{"compound": "monoclinic LiBa2Mg2Ga5N8", "space_group": "P2/m, #10", "system": "temperature: 300", "method": "DFT-HSE06", "mean lattice thermal conductivity with one isotope of each element at 300 K by the Boltzmann equation in HSE06 [W/(m K)]": 4.30, "share of the heat-carrying phonons' scattering that is by four-phonon collisions at 300 K by the Boltzmann equation in HSE06 [%]": 7.0, "free path beyond which half of the heat is carried at 300 K by the Boltzmann equation in HSE06 [nm]": 13.4}
{"compound": "monoclinic Cu2Ta4O11", "space_group": "C2/c, #15", "system": "temperature: 300", "method": "DFT-HSE06", "mean lattice thermal conductivity with one isotope of each element at 300 K by the Boltzmann equation in HSE06 [W/(m K)]": 2.60, "share of the heat-carrying phonons' scattering that is by four-phonon collisions at 300 K by the Boltzmann equation in HSE06 [%]": 13.3, "free path beyond which half of the heat is carried at 300 K by the Boltzmann equation in HSE06 [nm]": 7.7}